First-principles data

We ran PBE+U on Ag4 Co2 O5 Rb2 (space group P2_1/c) and found that its enthalpy of formation is -0.81 eV/atom.
We ran TPSS on Nb1 O6 Pb2 Sc1 (space group Pmm2) and found that its enthalpy of formation is -2.34 eV/atom.
We ran DFT (PBEsol) on As1 Au2 Cl1 (space group R3m) and found that its enthalpy of formation is 0.10 eV/atom.
We ran PET-OMat-S (machine-learned potential) on Cu2 Ni1 Ru1 (space group Cm) and found that its enthalpy of formation is 0.20 eV/atom.
We ran DFT (PBE) on As5 Ba10 Br4 Cl1 (space group R-3m) and found that its enthalpy of formation is -1.72 eV/atom.
When Pt1 Se4 Zr1 (space group P2/m) is calculated with PET-OMAD-S+D3(BJ) (machine-learned potential), the enthalpy of formation is -0.76 eV/atom.
We ran r2SCAN meta-GGA on Al1 As3 In2 (space group P3m1) and found that its enthalpy of formation is -0.45 eV/atom.
When Hf1 O6 Sc2 Sr1 (space group R32) is calculated with DFT (PBEsol), the enthalpy of formation is -3.33 eV/atom.
We ran DFT (PBE) on Ti2P4Se (space group P-6m2) (remark: doubtful: it includes the strain energy of another functional's geometry) and found that its enthalpy of formation is -0.10 eV/atom.
We ran DFT (PBEsol) on Ge1 Pb1 Si10 (space group Cm) (remark: doubtful: it includes the strain energy of another functional's geometry) and found that its enthalpy of formation is 0.12 eV/atom.
We ran MACE-MPA-0 (machine-learned potential) on Ba1 Hf2 O6 Sr1 (space group Pmm2) and found that its enthalpy of formation is -3.53 eV/atom.
We ran WC on Au1 In8 Pd1 (space group C222) (remark: doubtful: it includes the strain energy of another functional's geometry) and found that its enthalpy of formation is -0.16 eV/atom.